Calculated properties

Crystal, Symmetry, Case, Functional, tin isomer shift referenced to SnO2 or CaSnO3 [mm/s], Mössbauer quadrupole splitting of tin [mm/s], Main component V_zz of the EFG tensor at Sn [×10²¹ V/m²], (V_xx − V_yy)/V_zz at the Sn site
Sc3NiIr2Sn3 intermetallic, "P-62m, hexagonal", tin-119 Mössbauer spectra, DFT-r2SCAN, 1.61, -1.02, 11.5, 0.69
CaCo4Sn2Ge4, I-42m, 119Sn Mössbauer spectrum, DFT-r2SCAN, 1.88, -2.06, 24.5, 0.28
Y3RuAl3Sn2 intermetallic, "P-62m, hexagonal", tin-119 Mössbauer spectra, DFT-r2SCAN, 1.78, 1.03, -12.5, 0.00
La2SnN (lanthanum tin nitride), "Cccm, orthorhombic", tin-119 Mössbauer spectra, r2SCAN+rVV10, 2.18, 1.69, -19.2, 0.64
La2InSn, Imma, 119Sn Mössbauer spectrum, DFT-r2SCAN, 1.95, 1.25, -14.4, 0.50
Pd7Ga2Sn intermetallic, "I4/mmm, tetragonal", tin-119 Mössbauer spectra, DFT-r2SCAN, 1.58, 0.27, -3.23, 0.00
TiV2Sn intermetallic, "Ama2, orthorhombic", tin-119 Mössbauer spectra, DFT-r2SCAN, 1.45, -0.14, 1.53, 0.78
CsRbSnTe3 (cesium rubidium tin telluride), "P-1, triclinic", tin-119 Mössbauer spectra, r2SCAN+rVV10, 1.75, -1.01, 10.7, 0.93